Calculated properties

Compound; Symmetry; Case; Theory; Result
CuInSnS4; Imma; carriers: holes; HSE06 hybrid DFT; "hole mass in HSE06, in the lightest direction 0.76 mₑ; hole mass in HSE06, in the heaviest direction 1.23 mₑ; assured density-of-states mass of the holes in HSE06 1.97 mₑ; complexity factor of the holes in HSE06 7.5; assured complexity factor of the holes in HSE06 2.8; least vertical distance from the holes' band to the next, near its edge, in HSE06 0.01 eV"
CdIn2S4; P-3m1; -; HSE06+D3; net moment 0.00 μB/atom